Computed values

brookite titanium dioxide, Li in an interstitial position (Li_i) | HSE06 hybrid DFT (remark: further charges may be stable) | (+1/0) charge transition level above the VBM 3.72 eV | donor ionization energy (+1/0) 0.15 eV
TiSn7O16 in Immm, substitutional Al impurity at the Sn site (Al_Sn), lattice site 4i, frac. coords [0, 0, 0.25] | r2SCAN with HSE06 band edges | PL FWHM (300 K, electron capture, initial charge 0) 0.64 eV